Computed values

ScRu4ZnGa2 in P4/mmm / DFT-r2SCAN / elastic constant (C11): 325 GPa / elastic constant (C12): 96.9 GPa / elastic constant (C13): 154 GPa / elastic constant (C33): 281 GPa / elastic constant (C44): 104 GPa / elastic constant (C66): 58.3 GPa
Y2CoSb in P21/m / DFT-r2SCAN / elastic constant (C11): 143 GPa / elastic constant (C12): 39.4 GPa / elastic constant (C13): 44.3 GPa / elastic constant (C22): 114 GPa / elastic constant (C23): 57.3 GPa / elastic constant (C33): 112 GPa
La2Pd8B in Amm2 / DFT-r2SCAN / elastic constant (C11): 208 GPa / elastic constant (C12): 112 GPa / elastic constant (C13): 85.4 GPa / elastic constant (C22): 159 GPa / elastic constant (C23): 123 GPa / elastic constant (C33): 171 GPa
C7H16ClNO4 in P21 / r2SCAN+rVV10 / elastic constant (C11): 44.4 GPa / elastic constant (C12): 18.2 GPa / elastic constant (C13): 21.7 GPa / elastic constant (C22): 24.3 GPa / elastic constant (C23): 11.6 GPa / elastic constant (C33): 26.8 GPa